Simulation summary

Within r2SCAN shifted to the HSE06 gap+SOC, SrBiO2Cl (Cmcm) is found to have a refractive index at 589 nm (along a) of 2.07, a refractive index at 589 nm (along b) of 1.97 and a refractive index at 589 nm (along c) of 2.12.

Within r2SCAN+rVV10 shifted to the HSE06 gap, C12H9ClN2O4S (Cc, monoclinic) is found to have a refractive index at 589 nm (at 45° from a) of 1.61, a refractive index at 589 nm (along b) of 2.01 and a refractive index at 589 nm (at 38° from c) of 2.02.

lithium peroxide (Li2O2) (P4_2/mnm, tetragonal) was studied in r2SCAN shifted to the HSE06 gap, where its refractive index at 589 nm (across c) equals 1.62 and its refractive index at 589 nm (along c) equals 1.44.

Cu2 Mn1 Se3 Sn1 Te1 (Cm, monoclinic) was studied in r2SCAN+rVV10 shifted to the HSE06 gap, where its refractive index at 589 nm (at 23° from c) equals 2.87, its refractive index at 589 nm (at 15° from b) equals 2.88 and its refractive index at 589 nm (at 60° from a) equals 3.45.

Within r2SCAN+rVV10 shifted to the HSE06 gap, Cl9 Cs3 Ru2 (P6_3/mmc, hexagonal) is found to have a refractive index at 589 nm (across c) of 1.83 and a refractive index at 589 nm (along c) of 2.22.

Within r2SCAN+rVV10 shifted to the HSE06 gap, Ba6 N1 P1 Sb2 (P2_1/c, monoclinic) is found to have a refractive index at 589 nm (at 11° from a) of 3.40, a refractive index at 589 nm (at 23° from c) of 3.47 and a refractive index at 589 nm (along b) of 3.59.

O4 Sc1 U1 (P2_1/c, monoclinic) was studied in r2SCAN+U shifted to the HSE06 gap, where its refractive index at 589 nm (at 24° from c) equals 2.06, its refractive index at 589 nm (along b) equals 2.07 and its refractive index at 589 nm (at 46° from a) equals 2.23.

Within r2SCAN+rVV10 shifted to the HSE06 gap, K2LiP (Cmcm) is found to have a refractive index at 589 nm (along a) of 2.84, a refractive index at 589 nm (along b) of 2.85 and a refractive index at 589 nm (along c) of 2.85.

RbAuI6 (P-1) was studied in r2SCAN+rVV10 shifted to the HSE06 gap, where its refractive index at 589 nm (at 10° from b) equals 3.14, its refractive index at 589 nm (at 36° from c) equals 4.11 and its refractive index at 589 nm (at 51° from a) equals 3.86.

Within r2SCAN+rVV10 shifted to the HSE06 gap, Rb2HgBe2Br6 (P-1) is found to have a refractive index at 589 nm (at 48° from b) of 1.80, a refractive index at 589 nm (at 16° from a) of 1.82 and a refractive index at 589 nm (at 29° from c) of 1.84.

Within r2SCAN+U shifted to the HSE06 gap, ErFe3(BO3)4 (R32) is found to have a refractive index at 589 nm (across c) of 2.00 and a refractive index at 589 nm (along c) of 1.91.

Within r2SCAN+rVV10 shifted to the HSE06 gap, platinum(IV) iodide (PtI4) (Pbca, orthorhombic) is found to have a refractive index at 589 nm (along a) of 4.67, a refractive index at 589 nm (along b) of 4.41 and a refractive index at 589 nm (along c) of 4.98.

Within r2SCAN+rVV10 shifted to the HSE06 gap, CsKSiOS2 (P-1) is found to have a refractive index at 589 nm (at 38° from a) of 1.78, a refractive index at 589 nm (at 45° from c) of 1.82 and a refractive index at 589 nm (at 44° from b) of 1.94.

Within r2SCAN shifted to the HSE06 gap, Nd4Cu(TeO3)5Cl3 (C2) is found to have a refractive index at 589 nm (at 62° from c) of 2.02, a refractive index at 589 nm (at 27° from a) of 2.05 and a refractive index at 589 nm (along b) of 2.06.

NaBa3NbS6 (R-3c) was studied in r2SCAN+rVV10 shifted to the HSE06 gap, where its refractive index at 589 nm (across c) equals 3.44 and its refractive index at 589 nm (along c) equals 3.31.

Ba1 Br4 F4 Pb3 (P4mm, tetragonal) was studied in r2SCAN shifted to the HSE06 gap, where its refractive index at 589 nm (across c) equals 2.19 and its refractive index at 589 nm (along c) equals 2.07.

Within r2SCAN shifted to the HSE06 gap, H1 Na1 O6 P2 (C2/c, monoclinic) is found to have a refractive index at 589 nm (along b) of 1.47, a refractive index at 589 nm (perpendicular to the ab plane) of 1.47 and a refractive index at 589 nm (along a) of 1.53.

Mo1 O6 Sr2 Ta1 (P2_1/c, monoclinic) was studied in r2SCAN+U shifted to the HSE06 gap, where its refractive index at 589 nm (along b) equals 2.39, its refractive index at 589 nm (along a) equals 2.39 and its refractive index at 589 nm (perpendicular to the ab plane) equals 2.43.

Within r2SCAN shifted to the HSE06 gap, BiMgMnO6 (P-1) is found to have a refractive index at 589 nm (nearly perpendicular to the ab plane) of 2.38, a refractive index at 589 nm (at 25° from a) of 2.26 and a refractive index at 589 nm (at 26° from b) of 2.71.

O14 Rb3 V5 (P31m, trigonal) was studied in r2SCAN shifted to the HSE06 gap, where its refractive index at 589 nm (across c) equals 2.18 and its refractive index at 589 nm (along c) equals 2.00.

Ac1 Ca1 N3 Sn1 (Pmmn, orthorhombic) was studied in r2SCAN shifted to the HSE06 gap, where its refractive index at 589 nm (along a) equals 3.10, its refractive index at 589 nm (along b) equals 2.57 and its refractive index at 589 nm (along c) equals 2.69.

Ba2 Ga1 S5 Sc1 (Cmc2_1, orthorhombic) was studied in r2SCAN+rVV10 shifted to the HSE06 gap, where its refractive index at 589 nm (along a) equals 2.49, its refractive index at 589 nm (along b) equals 2.42 and its refractive index at 589 nm (along c) equals 2.42.

Within r2SCAN shifted to the HSE06 gap, AcAgHg2F8 (I-4m2) is found to have a refractive index at 589 nm (across c) of 1.70 and a refractive index at 589 nm (along c) of 1.69.

F8 Hf1 Hg1 Li2 (I-4, tetragonal) was studied in r2SCAN shifted to the HSE06 gap, where its refractive index at 589 nm (across c) equals 1.57 and its refractive index at 589 nm (along c) equals 1.59.

Within r2SCAN shifted to the HSE06 gap, LaCu3S3 (P-31m) is found to have a refractive index at 589 nm (across c) of 3.14 and a refractive index at 589 nm (along c) of 3.43.

Within r2SCAN shifted to the HSE06 gap, Mg3B7O13F boracite is found to have a refractive index at 589 nm (across c) of 1.60 and a refractive index at 589 nm (along c) of 1.58.

Within r2SCAN+U shifted to the HSE06 gap, Ba2CaYCo8O14 (P1) is found to have a refractive index at 589 nm (at 29° from a) of 2.21, a refractive index at 589 nm (at 27° from c) of 2.29 and a refractive index at 589 nm (at 58° from b) of 2.32.

Within r2SCAN shifted to the HSE06 gap, Ag1 C2 O6 Y1 (C2/c, monoclinic) is found to have a refractive index at 589 nm (along b) of 1.71, a refractive index at 589 nm (at 6° from c) of 1.76 and a refractive index at 589 nm (nearly perpendicular to the bc plane) of 1.82.

Within r2SCAN shifted to the HSE06 gap, K2TiHF7 (P21/m) is found to have a refractive index at 589 nm (along c) of 1.46, a refractive index at 589 nm (along b) of 1.47 and a refractive index at 589 nm (perpendicular to the bc plane) of 1.49.

Cs3Hg2F9 (P-3m1) was studied in r2SCAN shifted to the HSE06 gap, where its refractive index at 589 nm (across c) equals 0.48 and its refractive index at 589 nm (along c) equals 0.97.

Within r2SCAN+U shifted to the HSE06 gap, Cs3MnO4 (Imm2) is found to have a refractive index at 589 nm (along a) of 1.82, a refractive index at 589 nm (along b) of 1.83 and a refractive index at 589 nm (along c) of 1.83.

Within r2SCAN shifted to the HSE06 gap, Cu2 Fe1 S4 Si1 (Pmn2_1, orthorhombic) is found to have a refractive index at 589 nm (along a) of 2.67, a refractive index at 589 nm (along b) of 2.82 and a refractive index at 589 nm (along c) of 2.75.